Computed values

ordered WS1.75Se0.25 (#156), at a pressure of 2 GPa; PBE+D3(BJ); CBM effective mass 0.50 mₑ
Ga9Co2Sr (#191); PBE; a-axis length 7.939 Å; unit-cell parameter c 3.908 Å
TiNbO4 (Cmmm), -0.75% uniaxial strain along [100]; PBEsol; maximum first-shell bond length around niobium 2.032 Å; mean transverse normal strain 0.129 %
rhombohedral Pb3P2O8, biaxially strained by +3% in the (11-20) plane; rev-vdW-DF2; calculated E_g^dir 3.405 eV